Simulation summary

## TaP (space group I41md), free-standing 0.57 nm thick (001) film, 4 atomic layers, unlike faces with the top one Ta-terminated, with 9 N atoms/nm² adsorbed in an ordered layer on the top face
r²SCAN results
N height above the topmost atom of the film: 1.03 Å
closest contact distance from adsorbed nitrogen to any tantalum atom: 1.96 Å